{"formula": "BeZnGe2As4", "sg": "I-4", "xc": "PBEsol+D3(BJ)", "directionally averaged hole effective mass (harmonic mean) [m_0]": 0.138, "frequency of the highest optical mode at Γ in the computed cell [cm^-1]": 546.1, "enthalpy of mixing ΔH_mix from the I4̄2d end members ZnGeAs₂ and BeGeAs₂ [meV atom⁻¹]": 8.060}
{"formula": "Pd5Zn", "sg": "C2/m", "xc": "vdW-DF2", "atomic volume [Å^3/atom]": 17}